DFT results

A 2D slab of Bi<sub>2</sub>Se<sub>3</sub> (with +1% equibiaxial strain applied in the sheet plane) was studied in HSE06, where its electron affinity equals 5.16 eV.
A (110) slab of SiTe<sub>2</sub> (I-42d) (11.1 Å thick layer) was studied in PBEsol, where its electron affinity equals 4.50 eV.
A 2D slab of BiYI<sub>6</sub> (R3) (2-layer stack) was studied in PBE+D3(BJ), where its electron affinity equals 3.47 eV.
Within PBEsol, a (001) slab of rutile SnO<sub>2</sub> (6.4 Å thick layer) is found to have an electron affinity of 6.05 eV. Experiment gives SnO2 (P42/mnm) an electron affinity of 5 eV.